{"formula": "triclinic Sb₂SeTe₂", "sg": "P1̄", "case": "Se_Te⁰ defect (site 3 of 3), 30-site supercell", "xc": "r2SCAN+D3(BJ)", "average outward relaxation of the first-neighbor shell around the defect [Å]": -0.080, "maximum displacement of a host atom from its unrelaxed position [Å]": 0.125}
{"formula": "rhombohedral Ba₆PtAu₂P", "sg": "R3", "case": "V_Au⁰ defect (site 2 of 2), 40-atom supercell, referenced to the pure elements", "xc": "rev-vdW-DF2", "remark": "doubtful: it includes the strain energy of another functional's geometry", "E_f [eV]": 1.22}
{"formula": "PdW15", "sg": "R-3m", "case": "close pair", "xc": "vdW-DF3-opt1", "DOS near EF (about ±0.4 eV) [states/eV per atom]": 0.559}
{"formula": "triclinic BaLa₈Ir₄", "sg": "P1̄", "case": "Nᵢ⁰ defect, 26-site supercell", "xc": "hybrid DFT (HSE06)", "DOS near EF (about ±0.4 eV) [states/eV per atom]": 0.621}
{"formula": "hexagonal Ba₃IrC₃N₃", "sg": "P6₃/m", "xc": "hybrid DFT (HSE06)", "calculated direct gap Eg,dir [eV]": 1.721}
{"formula": "Pt4SSe4Te3", "sg": "Pm", "case": "neutral Pt vacancy (site 3 of 4), 24-atom cell, from the pure elements", "xc": "hybrid DFT (HSE06)", "remark": "doubtful: it includes the strain energy of another functional's geometry", "E_f [eV]": 3.10}
{"formula": "rhombohedral ScInO", "sg": "R3̄m", "xc": "DFT (r2SCAN)", "DOS near EF (about ±0.2 eV) [states/eV per atom]": 0.329}
{"formula": "Ti3W2Zn", "sg": "P4/mmm", "case": "(110) surface, 6.7 Å film", "xc": "DFT (PBEsol)", "DOS near EF (about ±0.2 eV) [states/eV per atom]": 1.283}
{"formula": "rhombohedral ordered In₀.₂Ga₀.₈As₀.₂Sb₀.₈", "sg": "R3m", "case": "(112̄0) slab, 4.3 Å thick", "xc": "hybrid DFT (HSE06)", "CBM depth below vacuum [eV]": 3.64}
{"formula": "trigonal RbMgBiCl₆", "sg": "P312", "xc": "DFT (r2SCAN)", "a-axis length [Å]": 6.819, "c [Å]": 7.195}
{"formula": "zinc-blende ZnSe", "sg": "F-43m", "case": "Hg substituting for Zn, 1 in 27", "xc": "hybrid DFT (HSE06)", "calculated largest gap near EF [eV]": 2.248, "calculated energy separation between the highest filled and lowest empty states [eV]": 2.248, "measured": "undoped ZnSe (F-43m): band gap = 2.7 eV (bulk)"}
{"formula": "rhombohedral Y₅Sc₃As₂P₆", "sg": "R3̄m", "xc": "DFT (PBEsol)", "B0 [GPa]": 93}